Simulation summary

Q: What does r²SCAN give for Ti6InPb (P4/mmm)?
A: The rigidity modulus is 59 GPa and the elastic modulus (E) is 149 GPa.

Task: estimate the r2SCAN+rVV10 result for Th2NiC2 (I4/mmm).
Answer: volume 17.3 Å³/atom

Task: estimate the r2SCAN+rVV10 result for trigonal SrCd₂I₆ (No. 162).
Answer: volume 39.4 Å³/atom

Q: What does PET-MAD, harmonic (on a structure that the potential relaxed and DFT didn't) give for trigonal RbLi₆Se₃ (No. 164)?
A: The minimum optical mode frequency at Γ from a machine-learning force field (MLFF, imaginary modes negative) is 10 cm⁻¹, the ML-potential frequency of the top Gamma-point phonon excluding the LO shift is 394 cm⁻¹, the lowest phonon frequency at cell-doubling wavevectors from a machine-learning potential (negative if imaginary) is 5 cm⁻¹, the wavenumber of the largest imaginary mode from a machine-learned force field (written as negative, 0 if absent) is 0 cm⁻¹, the maximum phonon frequency (machine-learning potential) is 448 cm⁻¹ and the MLIP-predicted mean phonon wavenumber is 224 cm⁻¹.